Simulation summary

CF2 adsorbed on the clean Ni(100) surface, intact molecule, surface coverage 1.04 nm^-2 | vdW-DF2 (remark: at best metastable, as a reacted form is lower in r2SCAN+rVV10) | minimum C-Ni distance between adsorbate C and surface Ni: 1.94 angstrom
the aqueous oxidation of the Si-C bond of Si(OSiH3)2(OH)-CH3 (a cluster model of a low-k organosilicate) by H2SO5, 3 further explicit waters, etchant at 1 mol/L, its parts already together, multistep oxidation | PBE0-D3(BJ)/SMD//B3LYP-D4 (remark: this method missed its lab check; the change with temperature is unreliable; B3LYP-D4 and ωB97M-V disagree, so the saddle may be misplaced) | log10 of the per-bond transition state theory rate in s⁻¹ at 80 °C with 1 M preformed etchant complex: -10.8 | log10 of the per-bond transition state theory rate in s⁻¹ at 130 °C with 1 M preformed etchant complex: -9.2